First-principles data

PBE gives the (11-20) surface of AuAlSn2 (space group P-3m1) (9.0 Å film) (remark: doubtful: it includes the strain energy of another functional's geometry) an E_surf of 0.50 J/m². PBE gives the (11-20) surface of Y2ScGaN4 (space group R3m) (6.6 Å film) (remark: doubtful: it includes the strain energy of another functional's geometry) an E_surf of 1.66 J/m². PET-MAD-S 1.6 (machine-learned potential) gives the (11-20) face of trigonal CSi7 (space group P3m1) (thickness t = 3.6 Å) an E_surf of 0.84 J/m². PBEsol gives the (100) surface of VTaO4 (space group I-4m2) (3.9 Å film) an E_surf of 0.75 J/m². SevenNet-0 (machine-learned potential) gives the (010) face of monoclinic Ga2AlAs2Sb (space group Cm) (thickness t = 8.4 Å) an E_surf of 0.47 J/m². r2SCAN gives the (001) surface of B20 MnSi (space group P213) (11.2 Å film) (remark: doubtful: it includes the strain energy of another functional's geometry) an E_surf of 1.85 J/m². SevenNet-0 (machine-learned potential) gives the (010) face of orthorhombic TiNbO4 (space group Cmmm) (thickness t = 10.2 Å) an E_surf of 0.61 J/m². MACE-MPA-0 (machine-learned potential) gives the (11-20) face of trigonal Mg3P2 (space group P-3m1) (thickness t = 8.3 Å) an E_surf of 0.79 J/m². CHGNet 0.3.0 (machine-learned potential) gives the (110) surface of Mn2CoNi (space group P4/mmm) (4.0 Å film) an E_surf of 1.27 J/m². MEAM (force field) gives the (111) face of cubic Co3Mn (space group Pm-3m) (thickness t = 5.9 Å) an E_surf of 1.76 J/m². SevenNet-0 (machine-learned potential) gives the (11-20) face of rhombohedral Ta2C (space group R-3m) (thickness t = 6.2 Å) an E_surf of 3.02 J/m². PBEsol predicts that the (001) face of monoclinic Ga2PAs (space group C2/m) (thickness t = 6.7 Å) has an E_surf of 0.68 J/m².